Simulation summary

| Formula | Symmetry | Case | Method | Remark | Result |
|---|---|---|---|---|---|
| FeCoPdNi | Pm | - | EAM (force field) | doubtful: it relaxed to a cell whose proportions differ from the given one's by over 8% | mean atomic volume 12.2 Å³ per atom |
| Ti₄S₂Se₃Te₃ | P3m1 | bromine-for-tellurium substitution (Br_Te) (site 3 of 3), 1 in every 9 substituted | PET-OMat-S (machine-learned potential) | doubtful: it includes the strain energy of another functional's geometry | substitution energy E_sub -1.05 eV |
| MoReS₄ | C2/m | free-standing 2D crystal, 1 monolayer | PBE+D3(BJ) | - | E_vac − E_F 4.48 eV |
| D019 Ti₃Ga | P6₃/mmc | aluminum-for-gallium substitution (Al_Ga), 1 in every 6 substituted | WC | doubtful: it includes the strain energy of another functional's geometry | substitution energy E_sub 0.25 eV |